We ran DD-r²SCAN + one-dimensional multiphonon theory with HSE06 coupling on the V_Ga–F_O pair in β-gallium oxide (space group C2/m, no. 12) (Ga site with 4 O neighbours at a mean 1.84 Å and O site with 3 Ga neighbours at a mean 1.91 Å, magnetic moment 3 μ_B at q = +1 and 2 μ_B at q = 0, metastable configuration at q = 0) (remark: the spin is unsure; the host also self-traps holes; from an extrapolated curve; other routes probably dominate; such values missed their lab check badly, and real capture can be far faster) and found that its σp (direct multiphonon, 300 K, q = 0) is 1.5e-18 cm².